First-principles data

1. isolated molybdenum adatom on an unsupported 2H-WS<sub>2</sub> monolayer: r²SCAN+rVV10 with spin–orbit coupling (remark: the same atoms are lower as another defect; such values missed their lab check) charge-state transition level (+/0) referenced to the VBM 0.85 eV, charge-state transition level (+/0) under the CBM 0.86 eV, (+1/0) transition level referenced to vacuum -4.87 eV, charge-state transition level (0/-) referenced to the VBM 1.98 eV, charge-state transition level (0/-) under the CBM -0.27 eV, (0/-1) transition level referenced to vacuum -3.74 eV
2. MgO, interstitial Ar atom: DD-RSH-CAM (remark: the carriers may be the host's own; a lower state may be missing; the host's gap may be too wide; the guest may have taken a host atom's site; this method missed its lab check) charge-state transition level (2+/0) referenced to the VBM 4.58 eV, charge-state transition level (2+/0) under the CBM 3.94 eV
3. diamond (C), lattice vacancy, spin magnetic moments of 0 and 1 μB in charge states +2 and +1, respectively: r2SCAN (remark: one charge would lose its carrier to a band; this method missed its lab check) charge-state transition level (2+/+) referenced to the VBM -0.12 eV, charge-state transition level (2+/+) under the CBM 4.48 eV
4. quartz (SiO<sub>2</sub>) [P3<sub>2</sub>21], Au substituting for Si, spin magnetic moments of 0 and 1 μB in charge states -1 and -2, respectively: HISS (remark: this method missed its lab check) charge-state transition level (-/2-) referenced to the VBM 6.77 eV, charge-state transition level (-/2-) under the CBM 2.20 eV
5. GaN, Na substituting for Ga, spin magnetic moments of 1 and 0 μB in charge states -1 and -2, respectively: r2SCAN (remark: this method missed its lab check) charge-state transition level (-/2-) referenced to the VBM 0.84 eV, charge-state transition level (-/2-) under the CBM 1.53 eV
6. beta-Si3N4 [P63/m], Sb on Si's site: G₀W₀@r²SCAN + r²SCAN relaxation energies (remark: an unsure finite-size correction; a charge may not be stable; the host's gap may be too narrow; not converged with the cell's size; not checked against measurements) charge-state transition level (2-/3-) referenced to the VBM 5.49 eV
7. interstitial Cu in amorphous HfAl<sub>2</sub>O<sub>5</sub>, averaged over cells with only the lowest-energy site of each counted: PBEsol on r²SCAN geometries (remark: not checked against measurements; a learned potential made the glass) charge-state transition level (2+/+) referenced to the VBM 1.03 eV
8. GaAs, Cl substituting for As: r²SCAN with HSE06 band edges (remark: spin-orbit coupling matters here, and is left out) charge-state transition level (2+/0) referenced to the VBM 1.03 eV, charge-state transition level (2+/0) under the CBM 0.33 eV
9. diamond-cubic Ge [Fd-3m], interstitial Mg: r²SCAN with HSE06 band edges + a hydrogenic model with r²SCAN's band mass (remark: an unsure finite-size correction; a lower state may be missing; spin-orbit coupling matters here, and is left out; too shallow, from the light mass at Γ; this method missed its lab check) charge-state transition level (2+/+) referenced to the VBM 0.75 eV, charge-state transition level (2+/+) under the CBM 0.01 eV, charge-state transition level (+/0) referenced to the VBM 0.76 eV, charge-state transition level (+/0) under the CBM 0.00 eV
10. Mn_Mo in free-standing monolayer 2H-MoTe<sub>2</sub>: r²SCAN+rVV10 (remark: such values missed their lab check) charge-state transition level (-/2-) referenced to the VBM 1.59 eV, charge-state transition level (-/2-) under the CBM -0.42 eV, (-1/-2) transition level referenced to vacuum -3.49 eV
11. O_i in low-density a-InGaZnO<sub>4</sub> (ρ = 5.24 g/cm³), at a site where it rests at charge 0 as a peroxide ion, with O bonded to Ga at 1.93 Å, Zn at 2.25 Å, In at 2.48 Å, and O bonded to Zn at 2.11 Å, In at 2.15 Å, Zn at 2.38 Å: r2SCAN (remark: a learned potential made the glass; not checked against measurements, and a related check on crystals missed; one site in one model) charge-state transition level (0/2-) referenced to the VBM 0.56 eV
12. monoclinic ZrO<sub>2</sub> [P2<sub>1</sub>/c], Re substituting for Zr, spin magnetic moments of 0 and 1 μB in charge states +3 and +2, respectively: DD-r²SCAN charge-state transition level (3+/2+) referenced to the VBM 1.68 eV, charge-state transition level (3+/2+) under the CBM 4.33 eV
13. greenockite (CdS), W substituting for Cd: DD-RSH-CAM (remark: spin-orbit coupling matters here, and is left out; less sure for a partly filled d or f shell) charge-state transition level (3+/2+) referenced to the VBM 0.36 eV, charge-state transition level (3+/2+) under the CBM 2.45 eV, charge-state transition level (2+/+) referenced to the VBM 2.06 eV, charge-state transition level (2+/+) under the CBM 0.75 eV
14. one N atom replacing one O atom in amorphous In-Zn oxide (In:Zn atomic ratio 1:1), original local environment of the O site: 2 Zn at 1.96 and 2.22 Å, 2 In at 2.09 and 2.14 Å: r2SCAN (remark: a learned potential made the glass; not checked against measurements, and a related check on crystals missed; one site in one model; includes a lasting rearrangement of the glass; in a larger cell the conduction band may take its electrons) charge-state transition level (+/-) referenced to the VBM 0.94 eV
15. Co on Mo's site in free-standing monolayer 2H-MoSe2: r²SCAN+rVV10 (remark: such values missed their lab check) charge-state transition level (0/-) referenced to the VBM 1.16 eV, charge-state transition level (0/-) under the CBM 0.41 eV, (0/-1) transition level referenced to vacuum -4.42 eV, charge-state transition level (-/2-) referenced to the VBM 1.94 eV, charge-state transition level (-/2-) under the CBM -0.37 eV, (-1/-2) transition level referenced to vacuum -3.64 eV
16. O_i in a-In-Ga-O (In:Ga = 1:1), at a site where it rests at charge 0 as a peroxide ion, with O bonded to Ga at 1.89 Å, In at 2.21 Å, and O bonded to In at 2.15 Å, Ga at 2.27 Å, In at 2.37 Å: r2SCAN (remark: a learned potential made the glass; not checked against measurements, and a related check on crystals missed; one site in one model) charge-state transition level (0/2-) referenced to the VBM 0.75 eV
17. O2 on P's site in free-standing monolayer phosphorene: r²SCAN+rVV10 (remark: such values missed their lab check) charge-state transition level (+/0) referenced to the VBM -0.31 eV, charge-state transition level (+/0) under the CBM 1.34 eV, (+1/0) transition level referenced to vacuum -5.51 eV, charge-state transition level (0/-) referenced to the VBM 0.97 eV, charge-state transition level (0/-) under the CBM 0.06 eV, (0/-1) transition level referenced to vacuum -4.23 eV
18. ZnTe, Au substituting for Zn: HSE06 (remark: spin-orbit coupling matters here, and is left out; may be too deep; less sure for a partly filled d or f shell) charge-state transition level (0/-) referenced to the VBM 0.42 eV, charge-state transition level (0/-) under the CBM 1.91 eV [expt.: ZnTe (F-43m): defect level above the valence band = 277 meV (for Au, acceptor)]
19. monoclinic HfO2 [P21/c], N on O's site next to Si on Hf's site, in its lowest form at each charge: r2SCAN (remark: not checked against measurements) charge-state transition level (3+/2+) referenced to the VBM 1.22 eV, shift per unit pressure of the (+3/+2) defect level measured from the valence band edge, E<sub>T</sub> − E<sub>V</sub> 27 meV/GPa, pressure coefficient of E<sub>C</sub> − ε(+3/+2) -22 meV/GPa
20. bixbyite In<sub>2</sub>O<sub>3</sub>, Al substituting for In, In site type: 6 × O at mean 2.19 Å, spin polarization 1 μB at q = +1 and 0 μB at q = 0, metastable minimum used for q = 0: HSE06 charge-state transition level (+/0) referenced to the VBM 0.60 eV, charge-state transition level (+/0) under the CBM 2.01 eV
21. In-for-Se substitution in a freestanding monolayer of InSe: dielectric-dependent range-separated hybrid r²SCAN (remark: the defect holds the carrier little better than the perfect sheet does; the same atoms are lower as another defect; a charge is only barely stable; such values missed their lab check) charge-state transition level (2+/+) referenced to the VBM 0.26 eV, charge-state transition level (2+/+) under the CBM 2.92 eV, (+2/+1) transition level referenced to vacuum -6.69 eV
22. 4H-SiC [P6<sub>3</sub>mc], interstitial Au atom, total spin moment of 1 μB in the 0 charge state and 0 μB in the -1 charge state, with a metastable structure in the 0 charge state: DD-r²SCAN (remark: one charge is never the lowest (negative U)) charge-state transition level (0/-) referenced to the VBM 2.36 eV, charge-state transition level (0/-) under the CBM 1.14 eV
23. cubic SrTiO<sub>3</sub>, interstitial Cl atom: r²SCAN with HSE06 band edges (remark: a lower state may be missing; the guest may have taken a host atom's site; the host's gap is unsure; the carriers probably lie mostly on the host's atoms) charge-state transition level (+/-) referenced to the VBM 1.92 eV, charge-state transition level (+/-) under the CBM 1.41 eV
24. interstitial Sb in amorphous Al<sub>2</sub>O<sub>3</sub>, averaged over cells with only the lowest-energy site of each counted: HSE06 on r²SCAN geometries (remark: not checked against measurements; a learned potential made the glass; charge or spin leaves the guest in some cells; an electronic state is unsure) charge-state transition level (4+/3+) referenced to the VBM 0.39 eV
25. YAG (Y3Al5O12) [Ia-3d], Sb on Al's site, on the 16a site with 6 O neighbours at a mean 1.92 Å: DD-RSH-CAM (remark: the host's gap may be too wide) charge-state transition level (2+/0) referenced to the VBM 5.57 eV, charge-state transition level (2+/0) under the CBM 2.52 eV
26. an extra Ru atom in amorphous SiOₓ with x = 1.5, mean over cells' lowest sites: r2SCAN (remark: not checked against measurements; the glass is a bond-switching model) charge-state transition level (+/0) referenced to the VBM 0.44 eV, charge-state transition level (0/-) referenced to the VBM 2.53 eV
27. cubic BAs, interstitial Cl atom: DD-RSH-CAM (remark: a lower state may be missing; this method missed its lab check) charge-state transition level (+/0) referenced to the VBM 1.03 eV, charge-state transition level (+/0) under the CBM 0.76 eV
28. interstitial Ru in amorphous In<sub>2</sub>O<sub>3</sub>, averaged over cells with only the lowest-energy site of each counted: HSE06 on r²SCAN geometries (remark: not checked against measurements; a learned potential made the glass; charge or spin leaves the guest in some cells; an electronic state is unsure; inside a band) charge-state transition level (0/-) referenced to the VBM 3.52 eV
29. HfZrO4 [Pc], W on Hf's site, net spin 1 μB at charge -3 and 0 μB at charge -4: HISS (remark: this method missed its lab check) charge-state transition level (3-/4-) referenced to the VBM 6.22 eV, charge-state transition level (3-/4-) under the CBM 0.28 eV
30. an extra Al atom in hydrogenated amorphous silicon carbonitride (SiCN:H) with 21% H, mean over cells' lowest sites: HSE06 on r²SCAN geometries (remark: not checked against measurements; the glass is a bond-switching model; the guest binds to a flaw of the glass in some cells) charge-state transition level (3+/+) referenced to the VBM 0.57 eV
31. α-Al<sub>2</sub>O<sub>3</sub>, Cr substituting for Al, spin magnetic moments of 4 and 5 μB in charge states -1 and -2, respectively: DD-r²SCAN charge-state transition level (-/2-) referenced to the VBM 8.98 eV, charge-state transition level (-/2-) under the CBM 1.17 eV
32. rutile GeO2 [P42/mnm], interstitial F: DD-RSH-CAM (remark: a lower state may be missing; the host's gap may be too wide; this method missed its lab check) charge-state transition level (+/-) referenced to the VBM 3.77 eV, charge-state transition level (+/-) under the CBM 1.46 eV